DFT results

We ran r2SCAN on carbon-site zirconium (Zr_C) in Si2CN4 (Aea2) and found that its nearest-neighbor Zr-N distance (charge state +2) is 1.84 Å, its Zr displacement from the ideal lattice site, charge state +2 is 1.94 Å, its nearest-neighbor Zr-N distance (charge state +1) is 1.90 Å, its Zr displacement from the ideal lattice site, charge state +1 is 1.58 Å, its nearest-neighbor Zr-N distance (charge state 0) is 1.88 Å and its Zr displacement from the ideal lattice site, charge state 0 is 1.51 Å. When a Zn atom (bonded to 3 O and 1 H; to 4 O without the defect; 1.84 Å from the defect) at an O vacancy holding one H (charge +1; as H on metal; the missing O was bonded to 1 In, 1 Ga and 1 Zn; nearest metals Ga at 2.1 Å, Zn at 2.1 Å, In at 2.7 Å, Ga at 2.7 Å and Zn at 3.1 Å) in amorphous In-Ga-Zn oxide (In:Ga:Zn = 1:4:1) is calculated with r2SCAN (remark: not checked against measurements; a learned potential made the glass; without the cell's charged background, about 0.2 eV higher per unit of positive charge; with the core hole its sign may differ), the initial-state ΔBE(Zn 1s) vs. the Zn mean in the defect-free film is 0.33 eV and the initial-state chemical shift of the Zn 1s XPS binding energy from the same atom's defect-free value is -0.17 eV. When aluminum-site arsenic (As_Al) in corundum (Al2O3) (total magnetic moment 0 μB for q = +2 and 1 μB for q = +1) is calculated with HSE06 (remark: one charge is never the lowest (negative U); such energies were too low in their lab check), the vertical optical emission energy, conduction band to defect, charge +2 before capture is 2.00 eV, the vertical absorption energy for exciting an electron from the defect at charge +1 to the conduction band is 6.04 eV, the vertical PL energy, valence band hole captured by the defect at q = +1 is 2.07 eV and the vertical optical ionization energy, hole to the valence band, initial charge state +2 is 6.11 eV. When an O atom (bonded to 3 In and 1 Zn at 1.94 to 2.21 Å) in amorphous In-Zn mixed oxide with a molar In-to-Zn ratio of 2:1 (melt-quench model no. 6, without defects) is calculated with r2SCAN (remark: such values missed their lab check; a learned potential made the glass), the C_Q(¹⁷O) is -2.16 MHz and the asymmetry ηQ of the quadrupole coupling tensor is 0.89. We ran PBEsol on HSE06 geometries on a Ga dangling bond (backed by three N) with Si in place of the Ga (charge 0; 0.6 Å into the GaN from the interface at the Ga face (0001) of GaN; nearest its centre are Si at 0.0 Å, N at 1.9 Å and N at 1.9 Å) in a stack of SiO2/GaN system (polar GaN orientations) (remark: atoms' shifts narrowly missed their lab check; one small model of the interface) and found that its defect-induced Ga 2p core-level binding energy shift (initial-state approximation, single atom at 3.3 Å from the defect centre, 2nd highest in value of 3 groups there) is 0.09 eV, its initial-state Ga 2p BE shift due to the defect for the atom with the highest of 3 distinct values 3.3 Å from its center is 0.17 eV, its defect-induced initial-state Ga 2p CLS of a single atom at 3.4 Å from the centre of the defect is 0.09 eV, its defect-induced initial-state N 1s CLS of a single atom at 3.4 Å from the centre of the defect is -0.05 eV and its defect-induced initial-state O 1s CLS of a single atom at 3.6 Å from the centre of the defect is 0.01 eV. When an F atom (bonded to C; one of 3 alike) of intact adsorbed CF3COOH on clean (-111)-oriented monoclinic HfO2 surface (areal coverage of 0.76 per square nanometer) is calculated with r2SCAN ΔSCF on r2SCAN+rVV10 geometries (remark: its lab check passed, but had no case like this; at best metastable, as a reacted form is lower; a bond of the surface opens), the F 1s binding energy (referenced to the vacuum level of the adsorbate-free surface, calibrated to one measured line) is 692.88 eV. When CHC adsorbed on Ru/Si-terminated CsCl-type RuSi(110) precovered with 14.4 Si per nm² (0.97 nm² cell) is calculated with RPBE//rev-vdW-DF2 (remark: the same calculation in rev-vdW-DF2 missed its lab check on clean surfaces; an adsorbed state may be short-lived), the formation energy relative to CH4(g) and H2(g) is 3.88 eV and the change in E_ads with respect to the pristine surface (positive = less strongly bound) is -0.10 eV. We ran LAK on r2SCAN geometries on an H on metal at an O vacancy holding two H (charge +2) in amorphous In-Zn oxide (In:Zn = 1:3) (remark: such values missed their lab check, which had only other elements; a learned potential made the glass) and found that its average absolute value of C_Q(²H) across 7 sites is 0.049 MHz, its lower end of the range of ²H C_Q magnitudes at 7 sites is 0.038 MHz, its highest absolute value of C_Q(²H) across 7 sites is 0.070 MHz and its standard deviation (1σ) of the magnitude of the ²H quadrupolar coupling constant C_Q over 7 sites is 0.011 MHz.